Calculated properties

Q: What does r²SCAN+rVV10 give for a gain peak (mostly the O-H stretch of weakly hydrogen-bonded OH bonded to Si; the lower in wavenumber of 2 such) in the infrared difference spectrum (after less before, reacting groups only, field normal to the surface, 20 cm-1 line width) of the step Zn-O-H* + HfCl4 → Zn-O-HfCl3* + HCl (earlier: ZnMe2 binds at O-H and loses Me as CH4, then H2O replaces the grafted group's Me with OH, releasing CH4) on α-cristobalite SiO2(101) with a single-silanol density of 4.9 nm⁻² (1.6 nm² surface cell) (remark: not checked against measurements; the product may have lower forms)?
A: The increase in IIR per cell, reported as one line of the same peak amplitude is 110 km/mol.